Computed values

When CaTh(PO$_{4}$)$_{2}$ [No. 2] is calculated with r2SCAN, the Ca-site V$_{zz}$ is 2.24 ×10²¹ V/m², the electric field gradient asymmetry η at the calcium nucleus is 0.48, the magnitude of C$_{Q}$(Ca) is 2.21 MHz, the highest-frequency Ca NQR line is 0.461 MHz, the Th-site V$_{zz}$ is 22.5 ×10²¹ V/m² and the electric field gradient asymmetry η at the thorium nucleus is 0.81.